With PBEsol on r2SCAN+rVV10 geometries, we obtain for a freestanding (111)-oriented Hf0.5Zr0.5O2 thin film 6 cation layers thick, cut from the ferroelectric orthorhombic Pca2_1 phase (polar axis c, Hf and Zr in alternate planes, with 1 × (OH⁻ added on the positive face and H⁺ added on the negative face), doped with 2 La for Hf and 1 O vacancy per 45 Å² cell, dopants in the middle layers) (remark: not checked against measurements; the doped film is only metastable; sensitive to the arrangement of H; its sign can depend on which middle layer the dopants took) a change on doping in the vacuum-level step (polarization's positive face minus polarization's negative face) of 0.02 eV.